Computed values

tetragonal BeSO$_{4}$
functional: PBE0
theoretical widest band gap in the vicinity of the Fermi level: 9.575 eV
theoretical gap between the highest occupied and lowest unoccupied levels: 9.575 eV

IrO$_{2}$ (iridium oxide) [P4$_{2}$/mnm]
functional: rVV10
density of states within about 0.2 eV of the Fermi energy: 0.509 states/eV per atom

ZrNb$_{2}$Ga$_{9}$ intermetallic [C2/m]
functional: PBEsol
density of states within about 0.4 eV of the Fermi energy: 0.226 states/eV per atom

ordered Mg$_{0.5}$Cd$_{0.5}$S, (11-20) film, approximately 8 Å thick, {110} in cubic notation, with selenium replacing the outermost sulfur
functional: r²SCAN
electron affinity χ: 3.71 eV

CoAl$_{7}$ intermetallic [P2/m], (110) facet, 7.2 Å slab
functional: LDA
work function: 4.12 eV

GeSi3 [P2/m], P substituting for Si (next to 4 Si), 1 in 24
functional: PBEsol
theoretical gap between the highest occupied and lowest unoccupied levels: 0.000 eV

Heusler Co$_{2}$MnSi, (110) facet, 3.9 Å slab
functional: LDA
net spin moment: 1.15 μ_B/atom

rock-salt NbC, (001) facet, 13.3 Å slab
functional: PBEsol
γ$_{surf}$: 1.65 J m⁻²
expt.: NbC (Fm-3m): mean surface energy 2.35 J/m²

GeTiO4 [Pmmm]
functional: r²SCAN
V/N: 9.9 Å^3/atom

Sn$_{3}$Ge$_{6}$SeS$_{5}$Te$_{3}$ [P31m]
functional: PET-OMAD-S (machine-learned potential)
E$_{form}$: -0.25 eV atom⁻¹

MgCd2Te3 [P3m1], (11-20) surface, 9.3 Å film
functional: LDA
ionization energy: 5.69 eV

inverse Heusler Mn$_{2}$CoSi, (110) facet, 6.0 Å slab
functional: PBE
remark: doubtful
γ$_{surf}$: 2.43 J m⁻²

ordered AlP$_{0.75}$As$_{0.25}$ [Amm2], neutral phosphorus monovacancy ($\mathrm{V_{P}}$) (site 1 of 2), supercell of 32 atoms
functional: r²SCAN
mean outward NN displacement Δr around the defect: -0.132 Å
maximum host-atom displacement: 0.603 Å

Ti$_{2}$PBr [P$\bar{6}$m2]
functional: PBE
Debye characteristic temperature from elastic data: 433.5 K

Bi2SSeTe [R3m]
functional: SevenNet-l3i5+D3(BJ) (machine-learned potential)
Hill-averaged shear modulus G$_{H}$: 17.08 GPa
VRH Young's modulus: 44.42 GPa
elastic stiffness constant C$_{11}$: 71.23 GPa
elastic stiffness constant C$_{12}$: 29.68 GPa
elastic stiffness constant C$_{13}$: 27.87 GPa
elastic stiffness constant C$_{33}$: 38.42 GPa

BaSrTi$_{2}$O$_{6}$ (barium strontium titanium oxide) [Fm$\bar{3}$m]
functional: PBEsol
remark: doubtful: the cell and its end members may not have kept one structure
energy of mixing ΔE$_{mix}$ (reference states: SrTiO$_{3}$ and BaTiO$_{3}$, both in space group I4/mcm): 6.225 meV/atom

Ta$_{2}$CS [R$\bar{3}$m], (11$\bar{2}$0) facet, 11.3 Å slab
functional: r²SCAN
density of states within about 0.2 eV of the Fermi energy: 0.455 states/eV per atom

hexagonal Gd$_{2}$O$_{3}$, (0001) facet, 17.9 Å slab
functional: PBE
ionization energy: 5.87 eV

Hf$_{2}$AuAl$_{3}$ intermetallic [R$\bar{3}$m]
functional: PBEsol
density of states within about 0.4 eV of the Fermi energy: 0.622 states/eV per atom

KNa$_{2}$N$_{9}$ (potassium sodium nitride) [C2/m]
functional: PET-OMat-S (machine-learned potential)
polycrystalline shear wave velocity: 2.212 km s⁻¹
Debye characteristic temperature from elastic data: 287.3 K

CuPt3Al12 [Im-3m]
functional: LDA
density of states within about 0.4 eV of the Fermi energy: 0.391 states/eV per atom

tetragonal BaO$_{2}$ [I4/mmm], substitutional fluorine on the oxygen site ($\mathrm{F_{O}}$), F doping level: 25%
functional: PBEsol
M$_{tot}$ per cell: 0.999 μB
max. atomic spin moment m$_{s}$: 0.717 μB

MgHfB$_{4}$ (magnesium hafnium boride) [Pmmm], neutral magnesium antisite on the hafnium site ($\mathrm{Mg_{Hf}}$), supercell of 24 atoms
functional: TPSS
density of states within about 0.4 eV of the Fermi energy: 0.192 states/eV per atom

TaVO$_{5}$ (tantalum vanadium oxide) [P2$_{1}$/m], (010) facet, 3.7 Å slab
functional: PBE
γ$_{surf}$: 0.45 J m⁻²